First-principles data

MACE-MPA-0 (machine-learned potential) gives trigonal Ba1 Hf1 O8 V2 (space group P-3m1) a Hill shear modulus of 29.98 GPa, an E_Hill of 78.49 GPa, an elastic constant C11 of 132.9 GPa, an elastic constant C12 of 65.77 GPa, an elastic constant C13 of 36.58 GPa and an elastic constant C33 of 92.64 GPa.
HISS predicts that a (100)-oriented film of Cu1 Ir1 (film thickness ~11 Å, {111}-oriented with respect to the parent cubic axes, Ag in place of the outermost Cu) has a work function φ of 5.11 eV.
HSE06 predicts that orthorhombic Rh1 Ta1 (100) (space group Pmma) (film 6.8 angstroms in thickness) has a work function φ of 4.71 eV.
HSE06 gives the neutral Bᵢ defect in tetragonal Cu1 Se4 Ta4 Te4 (space group I-4m2) (26-atom simulation cell) an average DOS within approximately ±0.4 eV of the Fermi level of 0.208 states/eV per atom.
r2SCAN+rVV10 predicts that the Pb_Sn defect in trigonal S4 Se2 Sn2 Ta1 (space group P-3m1) (1 of 8 replaced) has a ΔE_sub of 1.33 eV.
PBEsol gives rhombohedral Ag1 Ir1 La2 (space group R-3m) a min. optical phonon freq. at Γ (imag. as negative) of 70.35 1/cm.
r2SCAN+D3(BJ) gives the neutral Mo_Ti defect (6-fold site) in trigonal Mo2 S7 Te1 Ti2 (space group P3m1) (36-atom simulation cell) an average outward movement of the atoms coordinating the defect site of -0.019 angstrom and a largest displacement of a host atom of 0.031 angstrom.
r2SCAN+rVV10 gives cubic Br6 Cr1 Cs2 K1 (110) (space group Fm-3m) (film 11.8 angstroms in thickness) an IP of 6.16 eV.